Simulation summary

Q: What does r2SCAN give for Cs₅SiAs₃ in P-62m, #189?
A: The net moment is 0.0 μB per atom.

Task: estimate the r2SCAN+U+rVV10 result for V₂OF₉ in P-1, #2.
Answer: net moment 0.0 μB per atom

Task: estimate the r2SCAN result for TaAl₂NaN₄ in R-3m, #166.
Answer: net moment 0.0 μB per atom

Task: estimate the PBEsol result for In₄AuPt₃Mg₄Li₄ in P-43m, #215.
Answer: net moment 0.0 μB per atom

Task: estimate the r2SCAN+rVV10 result for In₄PH₄I₅ in P-4, #81.
Answer: net moment 0.0 μB per atom

Q: What does HSE06 give for wurtzite BeS?
A: The net moment is 0.0 μB per atom.

Task: estimate the r2SCAN result for LiNO3 in R-3c.
Answer: net moment 0.0 μB per atom

Task: estimate the HSE06 result for SnZr₃O₈ in P-4m2, #115.
Answer: net moment 0.0 μB per atom

Q: What does r2SCAN give for Co₂MoZr₂ in Immm, #71?
A: The net moment is 0.0 μB per atom.

Task: estimate the r2SCAN+rVV10 result for Ca5Sb2Te2 in Cmce.
Answer: net moment 0.0 μB per atom

Task: estimate the r2SCAN result for Al₉Co₂Ba in P6/mmm, #191.
Answer: net moment 0.0 μB per atom

Task: estimate the r2SCAN result for MoTc6N in R-3.
Answer: net moment 0.0 μB per atom

Task: estimate the r2SCAN result for Al₃Zn₅Cu₃ in R3m, #160.
Answer: net moment 0.0 μB per atom

Q: What does rev-vdW-DF2 give for Ba₂N in P-6m2, #187 (remark: the magnetic order is undecided)?
A: The net moment is 0.1 μB per atom.

Q: What does r2SCAN+rVV10 give for PbTe₃ in P4/mmm, #123?
A: The net moment is 0.0 μB per atom.

Task: estimate the PBEsol result for AuIr₂HfMg₂ in P4/mmm, #123.
Answer: net moment 0.0 μB per atom

Task: estimate the optB86b-vdW result for IrBa₂B in Cmcm, #63.
Answer: net moment 0.0 μB per atom

Q: What does PBEsol give for In₂Tc₄Nb₃ in I4/mmm, #139?
A: The net moment is 0.0 μB per atom.

Task: estimate the r2SCAN+rVV10 result for La2O2Te3I2 in P-3m1.
Answer: net moment 0.0 μB per atom

Q: What does r2SCAN+rVV10 give for Bi₃As in R-3m, #166?
A: The net moment is 0.0 μB per atom.

Q: What does r2SCAN+rVV10 give for Th3P4 in I-43d?
A: The net moment is 0.0 μB per atom.

Q: What does r2SCAN+U give for Mn₂NiCuO₆ in P1, #1?
A: The net moment is 0.3 μB per atom.

Task: estimate the r2SCAN+rVV10 result for Be₂ZnSe₃ in I-4m2, #119.
Answer: net moment 0.0 μB per atom

Q: What does r2SCAN give for In₃O in I4/mmm, #139?
A: The net moment is 0.0 μB per atom.